When the H$_\text{i}$ defect in monoclinic HfO$_2$ [P2$_1$/c] (chemical potentials referenced to the elemental phases) is calculated with rev-vdW-DF2 with HSE06 band edges (remark: a lower state may be missing; not checked against measurements), the formation energy with Fermi level in mid gap is 0.36 eV and the most stable charge with Fermi level in mid gap is 1 e.
We ran rev-vdW-DF2 with HSE06 band edges on interstitial Ni in wurtzite CdS [P63mc] (with the pure elements as reservoirs) (remark: a lower state may be missing; not checked against measurements) and found that its formation energy with Fermi level in mid gap is 1.40 eV and its most stable charge with Fermi level in mid gap is 1 e.
We ran rev-vdW-DF2 with HSE06 band edges on Sr on Ti's site in anatase TiO2 [I41/amd] (with the pure elements as reservoirs) (remark: not converged with the cell's size; not checked against measurements) and found that its formation energy with Fermi level in mid gap is 5.88 eV and its most stable charge with Fermi level in mid gap is -2 e.
When the Ge$_\text{Y}$ defect in cubic Y$_2$O$_3$ [Ia$\bar{3}$] (Wyckoff 8a site with 6 O neighbours, mean distance 2.28 Å, chemical potentials set to the elemental phases) is calculated with HSE06 (remark: a hybrid suits this metal reservoir poorly; not checked against measurements), the formation energy with Fermi level in mid gap is 6.42 eV, the most stable charge with Fermi level in mid gap is 1 e, the formation energy with Fermi level at valence band top (charge +1) is 3.60 eV and the formation energy with Fermi level at valence band top (charge -1) is 10.73 eV.
When B on Ge's site in α-quartz GeO2 [P3121] (with the pure elements as reservoirs) is calculated with r2SCAN with HSE06 band edges (remark: not checked against measurements), the formation energy with Fermi level in mid gap is 0.24 eV and the most stable charge with Fermi level in mid gap is -1 e.
We ran HSE06 on the Cr$_\text{Si}$ defect in zinc-blende GeSi [F$\bar{4}$3m] (chemical potentials referenced to the elemental phases) (remark: a hybrid suits this metal reservoir poorly; not checked against measurements) and found that its formation energy with Fermi level in mid gap is 2.14 eV, its most stable charge with Fermi level in mid gap is 0.00 e, its formation energy with Fermi level at valence band top (charge 0) is 2.14 eV and its formation energy with Fermi level at valence band top (charge -1) is 2.77 eV.
When the H$_\text{O}$ defect in bixbyite In$_2$O$_3$ (chemical potentials referenced to the elemental phases) is calculated with rev-vdW-DF2 with HSE06 band edges (remark: not checked against measurements), the formation energy with Fermi level in mid gap is 2.13 eV and the most stable charge with Fermi level in mid gap is 1 e.
When the N$_\text{i}$ defect in indium aluminum arsenide (In$_3$AlAs$_4$) [P$\bar{4}$3m] (ordered alloy, chemical potentials referenced to the elemental phases) is calculated with r2SCAN+rVV10 with HSE06 band edges + a polaron self-interaction correction (remark: a lower state may be missing; not checked against measurements), the formation energy with Fermi level in mid gap is 2.25 eV and the most stable charge with Fermi level in mid gap is 0.00 e.
We ran rev-vdW-DF2 with HSE06 band edges on the F$_\text{P}$ defect in zinc-blende AlP [F$\bar{4}$3m] (chemical potentials referenced to the elemental phases) (remark: not checked against measurements) and found that its formation energy with Fermi level in mid gap is -1.17 eV and its most stable charge with Fermi level in mid gap is 0.00 e.
When the Co$_\text{i}$ defect in baddeleyite (ZrO$_2$) (chemical potentials referenced to the elemental phases) is calculated with HSE06 (remark: a lower state may be missing; a hybrid suits this metal reservoir poorly; not checked against measurements), the formation energy with Fermi level in mid gap is 0.76 eV, the most stable charge with Fermi level in mid gap is 2 e, the formation energy with Fermi level at valence band top (charge +3) is -5.76 eV, the formation energy with Fermi level at valence band top (charge +2) is -4.50 eV, the formation energy with Fermi level at valence band top (charge +1) is -1.40 eV and the formation energy with Fermi level at valence band top (charge 0) is 3.02 eV.
When the Cr$_\text{i}$ defect in β-Si$_3$N$_4$ [P6$_3$/m] (chemical potentials referenced to the elemental phases) is calculated with HSE06 (remark: a lower state may be missing; a hybrid suits this metal reservoir poorly; not checked against measurements), the formation energy with Fermi level in mid gap is 2.69 eV, the most stable charge with Fermi level in mid gap is 1 e, the formation energy with Fermi level at valence band top (charge +2) is -1.96 eV, the formation energy with Fermi level at valence band top (charge +1) is -0.19 eV, the formation energy with Fermi level at valence band top (charge -1) is 10.10 eV and the formation energy with Fermi level at valence band top (charge -3) is 20.79 eV.
When the Ag$_\text{i}$ defect in zinc-blende GaAs [F$\bar{4}$3m] (chemical potentials referenced to the elemental phases) is calculated with HSE06 (remark: a lower state may be missing; not checked against measurements), the formation energy with Fermi level in mid gap is 2.04 eV, the most stable charge with Fermi level in mid gap is 1 e and the formation energy with Fermi level at valence band top (charge +1) is 1.36 eV.
When the Sc$_\text{Al}$ defect in alpha-Al$_2$O$_3$ [R$\bar{3}$c] (chemical potentials referenced to the elemental phases) is calculated with rev-vdW-DF2 with HSE06 band edges (remark: not checked against measurements), the formation energy with Fermi level in mid gap is -0.22 eV and the most stable charge with Fermi level in mid gap is 0.00 e.
We ran rev-vdW-DF2 with HSE06 band edges on the Na$_\text{Si}$ defect in 4H-SiC (Wyckoff 2a site with 4 C neighbours, mean distance 1.88 Å, chemical potentials set to the elemental phases) (remark: not converged with the cell's size; not checked against measurements) and found that its formation energy with Fermi level in mid gap is 7.08 eV and its most stable charge with Fermi level in mid gap is -1 e.
When the Zr$_\text{Ta}$ defect in anosovite-type Ta$_3$N$_5$ (substitutional on Wyckoff site 4c, surrounded by 6 nitrogen atoms at a mean 2.08 Å, atoms taken from and returned to the pure elements) is calculated with HSE06 (remark: a hybrid suits this metal reservoir poorly; not checked against measurements), the formation energy with Fermi level in mid gap is -0.39 eV, the most stable charge with Fermi level in mid gap is -1 e, the formation energy with Fermi level at valence band top (charge +3) is -2.37 eV and the formation energy with Fermi level at valence band top (charge -1) is 0.74 eV.
We ran r2SCAN with HSE06 band edges on Cr on Ga's site in α-Ga2O3 [R-3c] (with the pure elements as reservoirs) (remark: not checked against measurements) and found that its formation energy with Fermi level in mid gap is -0.84 eV and its most stable charge with Fermi level in mid gap is 0.00 e.
We ran r2SCAN with HSE06 band edges on Zn on Zr's site in ZrSiO4 [I41/amd] (with the pure elements as reservoirs) (remark: not checked against measurements) and found that its formation energy with Fermi level in mid gap is 8.14 eV and its most stable charge with Fermi level in mid gap is -2 e.
When Ge on Ti's site in cubic SrTiO3 [Pm-3m] (with the pure elements as reservoirs) is calculated with HSE06 (remark: a hybrid suits this metal reservoir poorly; not checked against measurements), the formation energy with Fermi level in mid gap is 4.86 eV, the most stable charge with Fermi level in mid gap is 0.00 e and the formation energy with Fermi level at valence band top (charge 0) is 4.86 eV.
We ran rev-vdW-DF2 with HSE06 band edges on the Ge$_\text{Al}$ defect in indium aluminum nitride (InAl$_7$N$_8$) [Cm] (ordered alloy, 4b site with 4 N nearest neighbors at an average distance of 1.89 Å, chemical potentials set to those of the pure elements) (remark: not checked against measurements) and found that its formation energy with Fermi level in mid gap is 2.60 eV and its most stable charge with Fermi level in mid gap is 1 e.
We ran r2SCAN+rVV10 with HSE06 band edges on Zn on As's site in monoclinic As2Se3 [P21/c] (on the 4e site with 3 Se neighbours at a mean 2.42 Å, with the pure elements as reservoirs) (remark: not checked against measurements) and found that its formation energy with Fermi level in mid gap is -0.37 eV and its most stable charge with Fermi level in mid gap is -1 e.
We ran rev-vdW-DF2 with HSE06 band edges on interstitial C in 2H-MoTe2 [P63/mmc] (with the pure elements as reservoirs) (remark: a lower state may be missing; not checked against measurements) and found that its formation energy with Fermi level in mid gap is 2.41 eV and its most stable charge with Fermi level in mid gap is 0.00 e.
When the W$_\text{Mo}$ defect in 3R-MoS$_2$ (chemical potentials referenced to the elemental phases) is calculated with r2SCAN+rVV10 with HSE06 band edges (remark: not checked against measurements), the formation energy with Fermi level in mid gap is 0.21 eV and the most stable charge with Fermi level in mid gap is 0.00 e.
We ran HSE06 on the Li$_\text{Mg}$ defect in rutile MgF$_2$ (chemical potentials referenced to the elemental phases) (remark: not checked against measurements) and found that its formation energy with Fermi level in mid gap is 3.01 eV, its most stable charge with Fermi level in mid gap is -1 e, its formation energy with Fermi level at valence band top (charge 0) is 6.83 eV and its formation energy with Fermi level at valence band top (charge -1) is 7.74 eV.
We ran r2SCAN with HSE06 band edges on the Ca$_\text{Sn}$ defect in ordered inverse spinel Zn$_2$SnO$_4$ [P4$_1$22] (chemical potentials referenced to the elemental phases) (remark: not checked against measurements) and found that its formation energy with Fermi level in mid gap is 1.20 eV and its most stable charge with Fermi level in mid gap is -1 e.